Calculated properties

| crystal | space group | case | method | result |
|---|---|---|---|---|
| Au6Zn5Ga | Cmmm | - | r2SCAN | density of states at the Fermi energy including spin-orbit interaction 0.24 per eV per atom |
| InSn2Se3 | Immm | - | r²SCAN+rVV10 | single-crystal elastic constant C11 85.4 GPa; single-crystal elastic constant C12 20.7 GPa; single-crystal elastic constant C13 58.5 GPa; single-crystal elastic constant C22 139 GPa; single-crystal elastic constant C23 21.1 GPa; single-crystal elastic constant C33 86.7 GPa |
| Sr2Rh4PtSn3 | P-4m2 | 119Sn Mössbauer spectrum | r2SCAN | average Mössbauer isomer shift (IS) referenced to CaSnO3 or SnO2 1.76 mm/s |
| La3Zn9Ga2 | Immm | - | r2SCAN | hyperbolic window width 0.00 eV; mean imaginary part of the interband dielectric function from 800 to 2500 nm 50 |
| LiCaNpN3 | P21/m | - | r2SCAN | average electron effective mass 11.00 m₀ |
| La6Co13Sn | I4/mcm | 119Sn Mössbauer spectrum | r2SCAN | Sn isomer shift δ (vs. CaSnO3 or SnO2) 1.82 mm/s; quadrupole splitting ΔE_Q of Sn 0.08 mm/s; main component V_zz of the EFG tensor at Sn -1.02 ×10²¹ V/m²; Sn quadrupolar asymmetry parameter η_Q 0.00 |
| Ca2LuSe3 | P-3m1 | - | r2SCAN | average Bader volume of Ca 13.7 Å^3; average Bader volume of Lu 15.5 Å^3; average Bader volume of Se 34.6 Å^3 |
| Ag4Au4Sn | I4/mmm | - | r2SCAN | tin 5p occupation number per atom 3.1; occupied Sn 5p band center relative to the Fermi level -3.81 eV |
| C15H12AgN3O3S | P-1 | - | r²SCAN+rVV10 | nitrogen 2p occupation number per atom 3.0; centre of gravity of the occupied N 2p states with respect to the top of the valence band -5.75 eV; hydrogen 1s occupation number per atom 0.7; centre of gravity of the occupied H 1s states with respect to the top of the valence band -6.38 eV; sulfur 3p occupation number per atom 3.8; centre of gravity of the occupied S 3p states with respect to the top of the valence band -3.13 eV |
| TiRhIr4 | Cmmm | - | r2SCAN | reflectivity at 450 nm 68 %; reflectivity at 550 nm 67 %; reflectivity at 633 nm 68 %; reflectivity at 650 nm 68 % |
| LaNi4Cu8 | I4/mmm | - | r2SCAN | main component V_zz of the EFG tensor at La 2.02 ×10²¹ V/m²; La quadrupolar asymmetry parameter η_Q 0.00; size of the La NMR quadrupolar coupling C_Q 10.1 MHz; highest NQR transition frequency for La 2.16 MHz; main component V_zz of the EFG tensor at Ni 2.95 ×10²¹ V/m²; Ni quadrupolar asymmetry parameter η_Q 0.99 |
| GdTiGe | I4/mmm | - | r2SCAN | ε_2^inter(0.5 eV) 21; ε_2^inter(0.75 eV) 20; ε_2^inter(1 eV) 20; ε_2^inter(1.25 eV) 16; ε_2^inter(1.5 eV) 18; ε_2^inter(2 eV) 17 |
| Rb6Si10O23 | Amm2 | - | r²SCAN with spin–orbit coupling | VB spin splitting 2 meV; spin-splitting energy ΔE (CB) 0.00 meV |
| Li4PbSnO6 | C2 | - | r2SCAN | hole effective mass at 3 degrees from the direction perpendicular to the ab plane 2.0 m₀; hole effective mass along b 3.4 m₀; hole mass 3° off the a-axis 3.9 m₀ |
| PbSbO2I | Cmcm | - | r2SCAN | cell volume per atom 22.2 Å³/atom |
| LaAg3Al2 | P6/mmm | - | r2SCAN | La 5d projected DOS at the Fermi level (states/eV per La atom) 1.17; La 4f projected DOS at the Fermi level (states/eV per La atom) 0.078; Ag 4d projected DOS at the Fermi level (states/eV per Ag atom) 0.064; Al 3p projected DOS at the Fermi level (states/eV per Al atom) 0.52 |
| NbIr3 | P63/mmc | - | r2SCAN | density of states at the Fermi energy including spin-orbit interaction 0.36 per eV per atom; binding energy per atom relative to free atoms (SOC included) 7.05 eV per atom |
| AgAu2Bi2 | P4/mbm | - | r2SCAN | wavelength of the reflectance dip 440 nm; dip reflectance 62 % |
| Ho2FeGa8 | P4/mmm | - | r2SCAN | DOS at E_F 0.32 per eV per atom |
| Li2GdDyF8 | I-4 | - | r2SCAN | enthalpy of formation -4.04 eV per atom |
| ZrCuGaGe | P4/nmm | - | r2SCAN | ε_2^inter(0.5 eV) 53; ε_2^inter(0.75 eV) 47; ε_2^inter(1 eV) 22; ε_2^inter(1.25 eV) 19; ε_2^inter(1.5 eV) 18; ε_2^inter(2 eV) 13 |
| Ru2AlGe | Pmma | 99Ru Mössbauer spectrum | r2SCAN | site-averaged isomer shift δ_IS (rel. to Ru metal) -0.53 mm/s |
| Pt6Cu5Si | Cmmm | - | r2SCAN | Pt 5d projected DOS at the Fermi level (states/eV per Pt atom) 0.33; Cu 3d projected DOS at the Fermi level (states/eV per Cu atom) 0.19; Si 3p projected DOS at the Fermi level (states/eV per Si atom) 0.20 |
| Gd2(CO3)3 | I213 | 155Gd Mössbauer spectrum | r2SCAN | isomer shift δ at the Gd site referred to a source embedded in SmPd3 0.62 mm/s; quadrupole coupling eQV_zz at the Gd site 3.70 mm/s; main component V_zz of the EFG tensor at Gd 8.40 ×10²¹ V/m²; Gd quadrupolar asymmetry parameter η_Q 0.00 |